Simulation summary

CoTi2 [Fm-3m] | PET-OMat-S (machine-learned potential) (remark: without LO-TO splitting) | highest optical phonon frequency at Γ: 270 cm^-1
rock-salt MgSe [Fm-3m] | DFT (LDA) | Poisson's ratio (Hill): 0.222 | longitudinal sound velocity vl (polycrystalline): 5.505 km/s | transverse wave speed cT in a polycrystalline solid: 3.290 km/s | Debye temperature derived from elastic moduli: 402.0 K